DFT results

α-PbO2-type TiO2 with 4 Sn for Ti in 8 formula units, one quasi-random cell, stress-free, space group P1 / r²SCAN+rVV10 (remark: not checked against measurements; the α-PbO2-type cell's phonons weren't tested) / shortest lattice constant: 4.641 Å / middle lattice constant: 5.045 Å / longest lattice constant: 5.631 Å / volume per formula unit: 32.96 Å³ / largest displacement from an ideal site: 0.13 Å
TiO2 in the α-PbO2 structure with 1 Ti replaced by Pb and 1 oxygen vacancy in a cell of 12 formula units, lowest arrangement found, stress-free, space group P1 / r²SCAN+rVV10 (remark: not checked against measurements; the α-PbO2-type cell is partly reconstructed; the α-PbO2-type cell's phonons weren't tested) / shortest lattice constant: 4.552 Å / middle lattice constant: 4.929 Å / longest lattice constant: 5.511 Å / volume per formula unit: 30.90 Å³ / largest displacement from an ideal site: 0.73 Å
Ti-site-substituted TiO2 of α-PbO2 type containing 1 Ge per 8-formula-unit cell, stress-free, space group C2 / r²SCAN+rVV10 (remark: not checked against measurements; the α-PbO2-type cell's phonons weren't tested) / shortest lattice constant: 4.514 Å / middle lattice constant: 4.871 Å / longest lattice constant: 5.468 Å / volume per formula unit: 30.06 Å³ / largest displacement from an ideal site: 0.08 Å
anatase TiO2:Sc,F (1 Sc replacing Ti, 1 F replacing O, 16-formula-unit cell), lowest arrangement found, stress-free, space group Pmm2 / r²SCAN+rVV10 (remark: not checked against measurements) / shortest lattice constant: 3.789 Å / middle lattice constant: 3.789 Å / longest lattice constant: 9.596 Å / volume per formula unit: 34.44 Å³ / largest displacement from an ideal site: 0.27 Å
DyAlO3 (ilmenite type), stress-free, space group R-3 / r²SCAN+rVV10 (remark: not checked against measurements; the ilmenite-type cell's phonons weren't tested) / shortest lattice constant: 5.190 Å / middle lattice constant: 5.190 Å / longest lattice constant: 14.348 Å / volume per formula unit: 55.79 Å³ / largest displacement from an ideal site: 0.10 Å
Te-substituted brookite TiO2 (3 Te replacing Ti per 8 formula units), one quasi-random cell, stress-free, space group P1 / r²SCAN+rVV10 (remark: not checked against measurements; the brookite cell's phonons weren't tested) / shortest lattice constant: 5.300 Å / middle lattice constant: 5.432 Å / longest lattice constant: 10.496 Å / volume per formula unit: 37.72 Å³ / largest displacement from an ideal site: 1.15 Å
Ti-site-substituted TiO2 of α-PbO2 type containing 7 Sn per 8-formula-unit cell, one quasi-random cell, stress-free, space group C2 / r²SCAN+rVV10 (remark: not checked against measurements; the α-PbO2-type cell's phonons weren't tested) / shortest lattice constant: 4.703 Å / middle lattice constant: 5.182 Å / longest lattice constant: 5.708 Å / volume per formula unit: 34.78 Å³ / largest displacement from an ideal site: 0.12 Å